Simulation summary

Q: What does r²SCAN give for B1 P1 (#216) (tensile loading in the [111] direction, uniaxial stress state)?
A: The transverse strain (along [1-10], at 15% tensile strain) is -0.6 % and the transverse strain (along [1-10], at 17.5% tensile strain) is -0.6 %.

Q: What does r²SCAN+rVV10 give for ZrSSe on PtSe2 with the Se plane at the interface (Se-Zr-S upward), sliding from AbC AbC to AbC BcA stacking (stacking listed bottom to top, anions in uppercase, layers strained to a common in-plane lattice constant) (remark: not checked against measurements)?
A: The lattice constant is 3.709 Å, the biaxial strain of the PtSe2 layer is 0.59 %, the biaxial strain of the ZrSSe (Se-Zr-S from the bottom) layer is -0.65 %, the magnitude of the electrostatic potential step across a lone ZrSSe layer on this lattice is 0.059 V, the change in the electrostatic potential step (vacuum above minus below) is 5.1 mV and the switchable 2D polarization (half the magnitude of the change in the vertical dipole per area) is 0.023 pC/m.

Q: What does rev-vdW-DF2 give for the dissociation of adsorbed SiF3 into adsorbed SiF2 and F on the Si/Ti-terminated Ti5Si3(0001) surface (remark: not checked against measurements; the program warned about an electronic state)?
A: The reaction energy (each species adsorbed separately) is -0.90 eV.

Task: estimate the r²SCAN ΔSCF result for a vanadium-for-lanthanum substitution in hexagonal La2O3 (charge +2, atom: O with 1 V at 1.72 Å and 3 La at 2.68 to 2.95 Å, 1.7 Å from the defect) (remark: such values missed their lab check).
Answer: core-level O 1s binding-energy shift (relative to the same site in the perfect crystal) 1.72 eV, core-level O 1s binding-energy shift (relative to the mean over O's sites in the perfect crystal) 1.86 eV, initial-state part of the O 1s shift (relative to the same site in the perfect crystal) 1.91 eV and final-state (screening) part of the O 1s shift (relative to the same site in the perfect crystal) -0.19 eV